compound & symmetry & case & method & remark & result \\
\hline
2H-WSe2 & - & O–vacancy complex (O_Se–v_W), 2H polytype, at the measured lattice, charge 0, Cs symmetry, local vibrational mode: the 3rd highest of 4 & r2SCAN & the ground state's spin is unsure; may lie within the host's longitudinal optical band & mode kinetic energy fraction on the defect O 0.83; fraction of the mode's kinetic energy on a nearby Se atom 0.06; fractional contribution to the mode kinetic energy from a W neighbour 1.96 Å away from the O of the defect 0.03; fractional contribution to the mode kinetic energy from a W neighbour 1.95 Å away from the O of the defect 0.03; angle between the c axis and the displacement of the defect O atom 56 degrees \\
dissociation of gaseous SnCl(NH2)3 into SnCl(NH2)2 and NH2 & - & - & ωB97M-V//ωB97X-D3(BJ) & not checked against measurements & D_0 3.10 eV \\
clean Cu(111) & - & reaction SiH2I2 → SiHI2* + H* at a full inhibitor layer of butanethiol (bound by BuSH → C4H9S* + ½ H2; 6.1 per nm²), A = 1.48 nm², P = 10 Pa & transition-state theory on optB88-vdW//r²SCAN+rVV10 & not checked against measurements; a higher saddle may lie on the way; an unconfirmed saddle; assumes that the H is carried off; other bonds change too; the inhibitors move aside, over an unknown barrier; with estimated vibrations & log10 of the site-normalised net rate (s⁻¹) at 250 °C, parallel reactions not considered -21.6; log10 of the site-normalised net rate (s⁻¹) at 400 °C, parallel reactions not considered -16.5; log10 of the site-normalised net rate (s⁻¹) at 550 °C, parallel reactions not considered -13.3 \\
bulk crystalline ZnF2 & P42/mnm & etch reaction ZnF2(s) + 2 HCOOH(g) → Zn(HCOO)2(g) + 2 HF(g) & HSE06-D3(BJ)//r²SCAN+rVV10 & only r2SCAN+rVV10 has a lab check's verdict & energy of the overall reaction per atom removed 2.07 eV \\
wurtzite AlN with B on 8.33% of the cation sites & - & (0001) film at 0% biaxial strain, one quasi-random Al44B4N48 cell & r²SCAN+rVV10 & not checked against measurements & a lattice parameter 3.061 angstrom; unit-cell edge c 4.906 angstrom \\
isolated neutral H–O atom pair & - & most stable electronic state found within the spin-unrestricted approach & scalar-relativistic r²SCAN & - & net number of unpaired spins at a separation of 0.6 Å 1; net number of unpaired spins at a separation of 0.7 Å 1; net number of unpaired spins at a separation of 0.8 Å 1 \\
wurtzite AlN & - & Si incorporated on the N sublattice (Si_N), spin-polarized, total moment 0 μB at charge state +5 and 1 μB at charge state +4, not the lowest-energy structure but a metastable one at charge state +4 & DD-r²SCAN & the same atoms are lower as another defect; it has rearranged away from the named sites; one charge is never the lowest (negative U); an unsure charge correction; the carrier changes its orbital on the way; one vibration describes it poorly; such barriers missed their lab check, and real ones can be far lower & Marcus-theory energy barrier to electron capture, initial charge +5 0.71 eV; height of the crossing point above the initial-state minimum in the configuration coordinate diagram, hole capture at q = +4 0.04 eV; Marcus-theory energy barrier to hole capture, initial charge +4 0.05 eV \\
amorphous ternary oxide containing gallium and zinc in a mole ratio of 5 to 1 & - & Ga atom (bonded to 4 O; 3.79 Å from the defect) at interstitial H (charge -1; as H on metal; nearest metals Ga at 1.7 Å, Ga at 2.0 Å, Ga at 2.5 Å, Zn at 2.9 Å and Ga at 3.1 Å) & LAK on r²SCAN geometries & such values missed their lab check; a learned potential made the glass; usually not the lowest form at this charge & gallium-71 quadrupolar coupling C_Q 14.1 MHz \\